Calculated properties

We ran HSE06 on MnRuSr2O6 (space group I4/m) (remark: not the ground state) and found that its maximum site-projected spin moment is 3.269 Bohr magnetons.
We ran r2SCAN on Cd6S2Se3Te (space group Pm) (+1.6% uniaxial strain along [001], other dimensions held) and found that its average nearest-neighbour interatomic distance is 2.625 Å, its d_min(Te–first shell) is 2.794 Å and its distance from Te to its farthest first-shell neighbor is 2.824 Å.
When hcp Ru is calculated with r2SCAN, the N(E) within ~0.2 eV of EF is 0.757 states/eV per atom and the ⟨vF⟩ is 7.124 10⁵ m/s.
We ran TM on CuV3Ti2 (space group R-3m) and found that its theoretical band gap is 0.00 eV.
We ran PBEsol on BaCoSe2O8 (space group R-3) (spins 120° spiral) and found that its net spin moment is 0.00 μB/atom.
When Ti2SnP (space group P63/mmc) is calculated with PBEsol, the volume is 17.6 Å3/atom.
We ran MACE-MPA-0 (machine-learned potential) on NiLaSb2 (space group P4/nmm) and found that its volume is 25.0 Å3/atom.
When Mg2GeO4 (space group Fd-3m) is calculated with r2SCAN, the electron band mass is 0.35 m_0.
We ran PET-OMat-S (machine-learned potential) on SnGa3Zn4Sr2 (space group P-4m2) ((110) plane strained biaxially by +2.4%, remaining dimensions unchanged) and found that its E_strained − E_unstrained is 8.297 meV atom⁻¹ and its average in-plane stress (σxx + σyy)/2 (tensile > 0) is 2.394 GPa.
We ran HSE12s on Cu3SrBa2As3 (space group R32) (R32 configuration, 42% heteroatomic pairs) (remark: doubtful) and found that its theoretical band gap is 0.38 eV.
When CrCsTeO6 (space group P312) (at a pressure of 5 GPa) is calculated with LAK (remark: doubtful), the mh* (harmonic average over directions) is 3.425 m_0.
We ran optB88-vdW on PtP (space group R-3m) ((0001) plane strained biaxially by -4.5%, remaining dimensions unchanged) and found that its N(E) within ~0.2 eV of EF is 0.571 states/eV per atom and its ⟨vF⟩ is 5.530 10⁵ m/s.